WSeTe (P63mc), +0.75% biaxial strain in the (0001) plane by PBE+D3(BJ) → cell volume per atom 22.2 Å^3/atom
barium titanate (Pm-3m), constrained to the PbTiO3 lattice by DFT (PBE) (remark: doubtful) → direction-averaged hole mass m_h (harmonic mean) 1.174 m_e
CoRuAl2 (P4/mmm) by optB86b-vdW → calculated E_gap 0.00 eV
TaNbO4 (Pmmm), [010] axis strained uniaxially by -2.4% by DFT (r2SCAN) (remark: doubtful) → strain-induced change in total energy 10.10 meV/atom
NbW2C3 (P63/mmc) by PW91 (remark: doubtful: the cells may differ in a second way, such as a distortion that only some of them made, so their differences needn't come from the stated change) → energy difference ΔE with respect to the P3m1 arrangement having 17% dissimilar-atom pairs -413.9 meV/atom
TaNb2N3 (P-6m2), [11-20] axis strained uniaxially by -2% by MACE-MPA-0 (machine-learned potential) → cell volume per atom 10.8 Å^3/atom
DyYN2 (P4/mmm) by DFT (PBEsol) → calculated E_gap 0.00 eV
NbCrCN (P3m1), +1% (11-20) biaxial strain by DFT (PBE) → cell volume per atom 9.9 Å^3/atom
Mo4S3Te5 (Cm), [100] axis strained uniaxially by -0.75% by rev-vdW-DF2 → cell volume per atom 22.5 Å^3/atom
Y2AlN3 (R3) by HSE06@PBE → calculated min. direct gap 3.649 eV
ZrSnSe4 (P2/m) by DFT (LDA) → Hill shear modulus 19.74 GPa, isotropic Young's modulus in the Voigt–Reuss–Hill (VRH) scheme 51.86 GPa
SnGeSi14 (P-42m) by HSE06@PBE → calculated min. direct gap 0.866 eV